Simulation summary

We ran DFT-r2SCAN on a Ga atom (with a share of the trapped electrons; neighbours O at 1.92, 1.94 and 2.01 Å; nearest metal Zn at 2.49 Å; 1.58 Å from the defect) at an O vacancy (charge 0; the missing O was bonded to 2 In, 1 Ga and 1 Zn; nearest metals Zn at 1.5 Å, Ga at 1.6 Å, In at 2.7 Å, In at 2.7 Å and Zn at 3.2 Å) in amorphous indium gallium zinc oxide with an atomic ratio of In:Ga:Zn = 2:1:2 (remark: a learned potential made the glass) and found that its gain ΔNs in sphere-integrated s-state occupation, referenced to the same atom in the defect-free system is 0.10.